DFT-r2SCAN predicts that LaYRhIr [F-43m] has an unscreened plasma frequency of 3.69 eV, a √⟨v_F²⟩ of 4.62 ×10⁵ m/s and a ρ<sub>0</sub> × λ of 19.3 ×10⁻¹⁶ Ω m².

DFT-r2SCAN predicts that Ag<sub>2</sub>ZnAl [Imm2] has a R at λ = 450 nm of 66 %, a R at λ = 550 nm of 66 %, a R at λ = 633 nm of 67 % and a R at λ = 650 nm of 67 %.

DFT-r2SCAN gives Bi<sub>12</sub>O<sub>16</sub>F<sub>5</sub> [P-1] a 11 component of the elastic stiffness tensor in Voigt notation of 91.7 GPa, a 12 component of the elastic stiffness tensor in Voigt notation of 41.6 GPa, a 13 component of the elastic stiffness tensor in Voigt notation of 39.3 GPa, a 22 component of the elastic stiffness tensor in Voigt notation of 92.1 GPa, a 23 component of the elastic stiffness tensor in Voigt notation of 36.7 GPa and a 33 component of the elastic stiffness tensor in Voigt notation of 70.0 GPa.

r2SCAN + spin-orbit coupling predicts that C<sub>11</sub>H<sub>9</sub>ClN<sub>4</sub>O<sub>4</sub> [P-1] has a spin-orbit-induced spin splitting in the valence band of 0.00 meV, an α (VB spin splitting) of 0.00 eV Å, a spin splitting of the conduction band of 0.00 meV and a spin-splitting coefficient α<sub>CB</sub> of 0.00 eV Å.

r2SCAN+rVV10 gives Li<sub>2</sub>AgSbBr<sub>6</sub> [R3] an effective mass of holes in the a–b plane of 1.6 m_0 and an effective mass of holes in the c direction of 1.5 m_0.

r2SCAN shifted to the HSE06 gap predicts that Tb2NpN4 [Pbam] (remark: 4f levels left out) has a calculated absorption onset energy minus bandgap of 0.69 eV, a photon energy at which the direct absorption coefficient reaches 10 μm⁻¹ of 3.53 eV, an optical absorption coefficient for vertical transitions at a wavelength of 589 nm of 0.00 per μm and an ideal solar conversion efficiency of a 0.5 micron thick PV cell without phonon-assisted absorption of 5.4 %.

DFT-r2SCAN gives Y<sub>2</sub>CuAu<sub>3</sub>Al<sub>4</sub> [P-4m2] a lightness in the CIE L*a*b* color space of 74, an a* of 10, a b* value of 2 and a metric chroma C*<sub>ab</sub> of 10.

DFT-r2SCAN predicts that CaLa2Ru6P6 [Immm] has a 11 component of the elastic stiffness tensor in Voigt notation of 290 GPa, a 12 component of the elastic stiffness tensor in Voigt notation of 63.5 GPa, a 13 component of the elastic stiffness tensor in Voigt notation of 112 GPa, a 22 component of the elastic stiffness tensor in Voigt notation of 94.4 GPa, a 23 component of the elastic stiffness tensor in Voigt notation of 63.6 GPa and a 33 component of the elastic stiffness tensor in Voigt notation of 289 GPa.

DFT-HSE06 gives Fe3OF5 [Pmn21] a calculated smallest valence-to-conduction band separation at the same k-point of 1.23 eV.

r2SCAN+rVV10 predicts that the 119Sn Mössbauer resonance in SnBi<sub>2</sub>Te [P4/nmm] has an isomer shift (IS) at the Sn site relative to CaSnO<sub>3</sub> or SnO<sub>2</sub> of 3.39 mm/s, an electric quadrupole splitting at the tin nucleus of 0.50 mm/s, a principal component of the electric field gradient at the tin site of -5.99 ×10²¹ V/m² and an EFG asymmetry parameter η at the Sn site of 0.01.

DFT-r2SCAN predicts that Bi<sub>3</sub>O<sub>4</sub>Cl [C2/c] has a shear modulus G of 22.4 GPa, a modulus of elasticity in tension of 56.5 GPa, a ν of 0.26, a density ρ of 7.90 g/cm^3, a bulk modulus B of 39.5 GPa and a universal anisotropic index of 0.57.

DFT-r2SCAN predicts that BaAu<sub>6</sub>Si<sub>2</sub> [P4/mmm] has a worst-axis resistivity scaling figure of merit ρ<sub>0</sub> × λ of 25.9 ×10⁻¹⁶ Ω m².

DFT-r2SCAN gives BaMg<sub>2</sub>ZnSi [I4mm] a cell volume per atom of 24.9 Å³ per atom.

DFT-r2SCAN gives AgMgF<sub>6</sub> [P-31c] a principal component of the electric field gradient at the fluorine site of 25.1 ×10²¹ V/m² and an EFG asymmetry parameter η at the F site of 0.12.

DFT-r2SCAN predicts that La2MgCu3Ge4 [P-4m2] has a cell volume per atom of 19.1 Å³ per atom.

DFT-r2SCAN predicts that Sc<sub>2</sub>GaP [Cmcm] has a first-neighbor distance r(Ga–Ga) of 2.52 angstrom and a d<sub>NN</sub>(Sc–P) of 2.54 angstrom.